Simulation summary

compound  system  method  remark  effective correlation energy U_eff at charge state 0 [eV]
hydrogen interstitial (H_i) in the vicinity of the SiO2–4H-SiC(1-100) interface  1.8 Å inside a-SiO2 from interface 2, coordinated by 1 O (q = +1) or 1 C (q = -1)  r²SCAN  one site in one model; the H stays a proton, with its electrons on the stack's own atoms; not converged with the cell's size; its depth differs with its charge; the same calculation in HSE06 missed its lab check  0.23
interstitial O near the interface of Al2O3 on cation-terminated In0.5Ga0.5As(001)  0.7 Å into the In0.5Ga0.5As from interface 2, the lower cation-terminated (001) face of In0.5Ga0.5As against Al2O3, bonded to 1 As + 1 In at charge +2, bonded to 1 Al + 1 Ga + 1 In at charge -2  TASK  one site in one model; includes a wider rearrangement of the stack; the defect moves or rebonds away from this site; not converged with the cell's size; its depth differs with its charge; the same calculation in HSE06 missed its lab check  1.16